Computed values

decomposition of IrCl(CO)3* to Ir(CO)3* + Cl* over Al/Ir-terminated IrAl(110) in the presence of coadsorbed C2H5 (3.9 nm⁻²), simulation cell of 1.02 nm² in the surface plane by harmonic transition-state theory on RPBE//rev-vdW-DF2 (remark: the saddle has no imaginary mode on a rigid slab; may be too fast, as any rise to the separated fragments isn't counted) → log₁₀ of the forward rate constant kf (s⁻¹) at 200 °C 10.0, log₁₀ of the forward rate constant kf (s⁻¹) at 300 °C 10.5, log₁₀ of the forward rate constant kf (s⁻¹) at 400 °C 10.8
isolated Re adatom on the bare GaN(10-10) surface by r2SCAN+rVV10 (remark: this method missed its lab check on metal adatoms; a lower site may have been missed; one such structure, met by chance) → adsorption energy from the free atom, once it has entered or rearranged the surface -3.543 eV
non-crystalline SiO2 of normal mass density from a bond-switching simulation, reaction Si-O + HCl → Si-Cl + H-O of one molecule with one Si-O bond, breaking one 1.64 Å bond, chosen for its low saddle-point energy, between an attacked Si with 4 O ligands and a leaving O linking 2 Si at an angle of 113° by rev-vdW-DF2 on r2SCAN+rVV10 geometries (remark: barely checked against measurements; the glass is a bond-switching model; probably about 0.2 eV too low, to judge by coupled cluster on molecules) → transition-state energy relative to the gas-phase molecule and pristine glass 0.72 eV, Ea (from the molecule's lowest state next to the bond) 0.97 eV
the aqueous cleavage of the Ga-O bond of Ga(OH)2(H2O)-OSn(OH)3 (a cluster model of an oxide of In, Ga, Zn or Sn, such as IGZO or ITO) by HF2⁻, 3 further explicit waters, etchant at 1 mol/L, a path on which the metal first binds the new group by PBE0-D3(BJ)/SMD//B3LYP-D4 (remark: this method missed its lab check; the metal has fewer neighbors than in many solids, so may react far more easily than its film; the metal may hold too few waters; ωB97M-V's barriers on metals are below measured ones; forms with a further bridge, which can be much lower, were left out) → maximum Gibbs energy rise from the reactants or any minimum to a later transition state at 25 °C 27.4 kJ/mol, log10 of the pseudo-first-order Eyring rate constant per bond in s⁻¹ at 25 °C and 1 mol/L etchant 8.0
monoclinic HfO2 (P2_1/c, #14), C-for-O substitution next to a S-for-O substitution, charge -1, spin 1/2, on the O site with 4 Hf at a mean 2.20 Å and the O site with 3 Hf at a mean 2.08 Å, about C1 symmetry, nucleus: C with 4 Hf at 2.17 to 2.26 Å and 1 S at 2.39 Å, part of the defect and with the most spin by DD-PBE0 on HSE06 geometries (remark: this charge is never the stable one) → ¹³C Fermi contact term a 46.3 MHz, anisotropic ¹³C HFC A_aniso (A∥ = A_iso + 2A_aniso) 45.1 MHz, spin density integrated over the atom's Voronoi cell 0.497 electrons
zinc-blende GaAs, Zn-for-Ga substitution next to Li in an interstitial position, charge 0, C2v symmetry, local vibrational mode: the highest of 3 by r2SCAN → vibrational frequency in the harmonic approximation 402 cm⁻¹, harmonic wavenumber for a supercell of 64 lattice sites with single-k-point sampling 404 cm⁻¹, harmonic vibrational wavenumber after ⁷Li → ⁶Li substitution of the defect Li atom 430 cm⁻¹
CH3-precovered Ru(0001) (5.9 CH3 per nm²) with adsorbed CHOH, simulation cell of 1.02 nm² in the surface plane by RPBE//rev-vdW-DF2 (remark: the same calculation in rev-vdW-DF2 missed its lab check on clean surfaces; an adsorbed state may be short-lived) → energy of formation from CH4(g), H2O(g) and H2(g) 2.46 eV, adsorption energy penalty vs. the clean surface (positive = weaker binding) 0.48 eV
bare InP(110), etch step *PH2 + *PH → *P + PH3(g) (PH3 forming from PH2 and a neighbouring PH; once the site has reacted with 3 HCl), 1.47 nm² cell by RPBE//r2SCAN+rVV10 (remark: not checked against measurements; a higher saddle may lie on the way; the initial surface may have a lower form; the reference surface relaxed to a lower form; the saddle covers only a later part of the step) → activation energy from the initial state 0.60 eV
ZrF4 in the amorphous phase, top Zr atom (originally bonded to 6 F) carrying 4 CH3 (the surface has 4 F fewer), lateral cell area of 1.39 nm² by r2SCAN+rVV10 (remark: one site of one small amorphous model) → Bader charge on Zr 2.32 e, total Bader charge of the ligands -1.92 e, outward atomic displacement of Zr 1.15 angstrom, shortest Zr–surface bond length 2.23 angstrom, number of bonds still linking the Zr atom to the surface 2
Si-I, substitutional Au impurity next to a substitutional Sb impurity, charge +1, spin 1/2, about Cs symmetry, nucleus: Sb with 3 Si at 2.53 to 2.54 Å and 1 Au at 2.61 Å, part of the defect, 4.08 Å from the atom with the most spin by HSE06 (remark: the ground state is unsure) → f-orbital spin population in the atom's PAW sphere 0.001 electrons
a single Zn adatom on Ag(111) by transition-state theory on r2SCAN+rVV10 (remark: this method missed its lab check on barriers; only a scale, as the barrier is under 3 kT) → hopping rate per path in the easiest direction at 25 °C 1.1e+11 s⁻¹, hopping rate per path in the easiest direction at 100 °C 1.9e+11 s⁻¹, hopping rate per path in the easiest direction at 250 °C 3.5e+11 s⁻¹, hopping rate per path in the easiest direction at 400 °C 4.8e+11 s⁻¹
first intermediate of water attack on the Si-N bond of Si(NH2)2(OH)-NHSiH3, a silicon nitride cluster model, in aqueous solution, 1 further explicit water, in pure water, associative path; at this point: adduct by B3LYP-D4/C-PCM → interatomic distance r(Si-N) for the bond to the departing group 1.743 angstrom
an extra Ru atom in amorphous Ge2As3Se5, charge +2, Fermi level at mid-gap, mean over cells' lowest sites by HSE06 on r2SCAN geometries (remark: not checked against measurements; a learned potential made the glass; the guest binds to a flaw of the glass in some cells; the glass settled further in some cells) → solution energy relative to a free Ru atom -4.59 eV
ordinary near-interfacial Si-Si bond in atomistic model 3 of SiO2 on a Si(001) substrate, 1.6 Å into the Si from interface 1, total charge 0, reaction: Si-Si + NH3 → Si-NH2 + H-Si by r2SCAN (remark: one path at one site in one model; more than one step, with one saddle converged; only H's modes are counted; not checked against measurements) → ZPE correction to the forward barrier (H) -0.177 eV, zero-point energy contribution to the forward reaction barrier for deuterium -0.125 eV, zero-point energy correction to the reverse barrier for hydrogen -0.060 eV, ZPE correction to the reverse activation energy (D) -0.043 eV, ZPE correction to the reaction energy (H) -0.117 eV, reaction-energy shift from zero-point motion for ²H -0.083 eV
Sr-Sn co-doped h-BN-like GaN (12.5% Sr, 12.5% Sn of cation sites), constrained to be planar, fully relaxed, single Ga36Sr6Sn6N48 SQS by HSE06 on r2SCAN+rVV10 geometries (remark: not checked against measurements) → energy relative to the wurtzite-type (B4) structure 390.5 meV per formula unit
N vacancy near the interface of SiO2 on Si3N4 (model 2), within a-Si3N4, 6.3 Å beyond interface 2, first shell of 3 Si by r2SCAN (remark: one site in one model; the same calculation in HSE06 missed its lab check) → thermodynamic transition level ε(0/-1) relative to the valence band maximum of amorphous Si3N4 2.03 eV